DFT results

Compound & Space group & Theory & Remark & Average DOS within approximately ±0.2 eV of the Fermi level [states/eV per atom] \\
\hline
ZrV2Ti3Ge2Si & Amm2, orthorhombic & GGA-PBEsol & doubtful: the average over energy may be far from the value at the Fermi level itself, and can even change the other way & 0.522 \\